We ran r2SCAN on the nickel platinum silicide Ni$_8$Pt$_2$Si (No. 12) and found that its maximum ρλ over the transport axes is 11.8 ×10⁻¹⁶ Ω m² and its transport spin polarization P$_t$ is 59 %.